formula & case & theory & mean bond length ⟨r⟩ of the stretching bonds [Å] \\
\hline
α-cristobalite SiO2(101) with 4.9 single silanols per nm² & band of the O-H stretch of hydrogen-bonded OH bonded to Hf and Si (one mode per cell) at the reacting site before the step O-HfCl3* + H2O2 → O-HfCl2(OOH)* + HCl (earlier: HfCl4 binds at O-H and loses Cl as HCl), 1.6 nm² cell & HSE06-D3(BJ) & 0.971 \\